Q: What does r2SCAN+rVV10 give for BeSiS3 (C2221) (temperature: 300)?
A: The lattice thermal conductivity along c at 300 K by the Boltzmann equation in r2SCAN is 27.98 W/(m K).

Q: What does r2SCAN give for hexagonal lanthana (P3̄m1) (temperature: 300)?
A: The lattice thermal conductivity along c at 300 K by the Boltzmann equation in r2SCAN is 3.99 W/(m K).

Q: What does r2SCAN give for Bi1 La3 O4 Te1 Th1 (P4mm) (temperature: 300)?
A: The lattice thermal conductivity along c at 300 K by the Boltzmann equation in r2SCAN is 2.43 W/(m K).

Task: estimate the r2SCAN result for Ag1 Ba4 K3 Nb4 O24 Zr4 (P4̄3m) (temperature: 300).
Answer: lattice thermal conductivity along c at 300 K by the Boltzmann equation in r2SCAN 3.90 W/(m K)